At the DFT-PBEsol level, Ba4Si3GeN8 (P-4) shows an onset of strong absorption (10 per μm) of 3.061 eV, a reflectance at 589 nm of 21.51 %, a refractive index at 589 nm of 2.730, an extinction coefficient at 589 nm of 0.000, a refractive index at 193 nm of 2.376 and an extinction coefficient at 193 nm of 1.622.

According to DFT (r2SCAN), Ti2TaMoAl8 (Pm) has a volume of 15.6 Å³/atom.

At the DFT-PBEsol level, Ra2YMoO6 (Fm-3m) (remark: without LO-TO splitting) shows a top optical phonon of 751 cm-1.

According to DFT (r2SCAN), Ca substituting for Ga in Ga2S2Te (I41md) (6.25% Ca) has a net spin moment of the cell of 1 μB and a largest spin moment on one atom of 0.361 μB.

According to hybrid DFT (HSE06), Sc4As3Se (Pm-3m) has a bulk modulus of 94 GPa.

According to hybrid DFT (HSE06), the point defect Al(Si) (next to 2 Ge and 8 W) in ordered W5Ge0.5Si2.5 (C2) (1 in every 10 substituted) has a density of states within about 0.4 eV of the Fermi level of 0.408 states/eV per atom.

At the N12-SX level, Cd3ZnS2Te2(11-20) (P3m1) (10.7 Å thin film) shows an ionization energy of 5.72 eV.

According to DFT-PBEsol, a neutral Cu vacancy in PdCu2 (I4/mmm) (27-atom cell) has a density of states within about 0.4 eV of the Fermi level of 0.399 states/eV per atom.

At the DFT-PBEsol level, the point defect In(Sc) in ScTe (P63/mmc) (1 in every 16 substituted) shows a density of states within about 0.4 eV of the Fermi level of 0.588 states/eV per atom.

At the DFT (r2SCAN) level, GaMoO4F(100) (P4/nmm) (16.9 Å thin film) shows an electron affinity of 4.93 eV.

According to optB88-vdW, Mg3Y4Co2 (P2/m) has a computed band gap of 0.00 eV.

According to hybrid DFT (HSE06), the point defect Te(Cu) in LaCuO3 (R-3c) (1 in every 8 substituted) (remark: doubtful: it includes the strain energy of another functional's geometry) has a substitution energy of -5.58 eV.

According to hybrid DFT (HSE06), the point defect Ga(Sn) (site 2 of 4) in Sn4Si3Ge5 (Cm) (with 25% gallium) has a density of states within about 0.4 eV of the Fermi level of 0.171 states/eV per atom.

At the DFT-PBEsol level, Ag2AuGaF6(010) (C2/m) (4.3 Å thin film) shows an ionization energy of 6.38 eV.

According to DFT-PBEsol, the (0001) surface of Cu3Si (P63/mmc) (4.1 Å film) has a surface energy of 1.34 J/m2.

At the SOGGA level, Cd3Zn6Se3AsTe5 (P1) (near configuration) shows a computed widest gap near the Fermi level of 0.499 eV and a computed gap between filled and empty levels of 0.000 eV.